r2SCAN predicts that MgAgP (space group P6₃/mmc) has a principal EFG component V_zz at the P site of -3.19 ×10²¹ V/m² and a quadrupole asymmetry parameter for phosphorus of 0.00.

r²SCAN+U+rVV10 predicts that (NH₄)₂CrF₆ (space group P3̄m1) has a shortest N–H distance of 1.02 angstrom and a shortest Cr–F distance of 1.83 angstrom.